DFT results

| Crystal | Case | Theory | Remark | Initial-state ΔBE(O 1s) vs. the O mean in the defect-free film [eV] | Initial-state contribution to the O 1s binding energy shift, referenced to the same atom with no defect present [eV] |
|---|---|---|---|---|---|
| amorphous InGaZnO4 | O atom (bonded to 2 In and 1 Ga; 3.18 Å from the defect) at an O vacancy (charge 0; the missing O was bonded to 1 In and 3 Zn; nearest metals Zn at 1.6 Å, Zn at 1.8 Å, In at 1.9 Å, Zn at 2.5 Å and Ga at 3.3 Å) | r2SCAN | not checked against measurements; a learned potential made the glass; with the core hole its sign may differ | -0.04 | -0.07 |